compound; method; remark; result
NiO(a) → Ni(a) + O(a) dissociation step on the Ni(111) facet; rev-vdW-DF2; the saddle has no imaginary mode on a rigid slab; "r(Ni···O) of the scissile bond in the transition structure 2.39 Å; net atomic Bader charges summed over the adsorbate in the transition state -0.66 e; zero-point energy correction to the forward activation energy 0.00 eV"
Ni(NO)* dissociation to Ni* + NO* over Al/Ni-terminated NiAl(110); rev-vdW-DF2; an earlier saddle may be higher; "r(Ni···O) of the scissile bond in the transition structure 2.81 Å; magnitude of the imaginary vibrational wavenumber at the saddle point, slab kept rigid 38 1/cm; net atomic Bader charges summed over the adsorbate in the transition state -1.58 e; zero-point energy correction to the forward activation energy -0.03 eV"